Simulation summary

WC predicts that the (001) surface of CdSb (Pbca) (12.8 Å film) has a surface energy σ of 0.35 J/m².

DFT (PBE) predicts that a Pbᵢ (q = 0) center in phoenicochroite (CrPb₂O₅) (32-atom cell, from the pure elements) has an E_form of 2.16 eV.

HSE06@PBE predicts that a freestanding sheet of Si₃H (with F for the outermost H) has a calculated smallest valence-to-conduction band gap at the same k-point of 1.751 eV.

HSE06 hybrid DFT gives a (110)-oriented slab of silica (about 11 Å thick, with S for the outermost O) a calculated energy band gap of 4.31 eV.

DFT-LDA gives a W_Nb center in potassium niobate (Pm) (under +2.25% of biaxial strain in the (001) plane, 1 in 6) a lattice constant b of 4.036 Å, a length of lattice vector c of 4.036 Å, a doped-site bond distance d_avg, averaged over the 6 nearest neighbours of 1.941 Å and a lattice volume change on a per-atom basis of 0.011 %.

r2SCAN meta-GGA predicts that a Va_S (q = 0) center (site 1 of 6) in MgZn₅S₆ (Cm) (36-atom cell, from the pure elements) has an E_form of 4.23 eV.

PET-MAD-S 1.6+D3(BJ) (machine-learned potential) predicts that Al2AsSb (R3m) (remark: without LO-TO splitting) has a maximum zone-center phonon frequency (no LO-TO splitting) of 358 cm⁻¹.

r2SCAN+SOC gives fcc palladium an average DOS within approximately ±0.2 eV of the Fermi level of 1.955 states/eV per atom and a mean Fermi velocity ⟨v_F⟩ of 2.955 10⁵ m/s.